r2SCAN+U gives NaNiF5 (C2/c) an E_f of -1.96 eV per atom. G0W0 with spin-orbit coupling gives NaBi(SO4)2 (C2/m) a calculated band-gap energy of 5.60 eV. r2SCAN+rVV10 gives MnPdSn (F-43m) a magnetic moment per atom of 1.34 μB/atom. r2SCAN+U predicts that BaMnF6 (R-3m) (remark: the magnetic order is undecided) has a magnetic moment per atom of 0.38 μB/atom.